DFT results

Crystal; Space group; Functional; Result
Zn6AuNi; No. 12; r2SCAN; "plasma energy ħω_p 6.78 eV; r.m.s. Fermi speed 10.0 ×10⁵ m/s; ρλ 11.0 ×10⁻¹⁶ Ω m²; ħω_p,min 5.92 eV; maximum plasma energy ħω_p 7.58 eV; ρλ product along the best axis 9.19 ×10⁻¹⁶ Ω m²"
CdCu2Gd2; No. 127; r2SCAN; "Gd 5d projected DOS at the Fermi level (states/eV per Gd atom) 1.13; Gd 4f projected DOS at the Fermi level (states/eV per Gd atom) 0.050; Cu 3d projected DOS at the Fermi level (states/eV per Cu atom) 0.088; Cd 4d projected DOS at the Fermi level (states/eV per Cd atom) 0.011"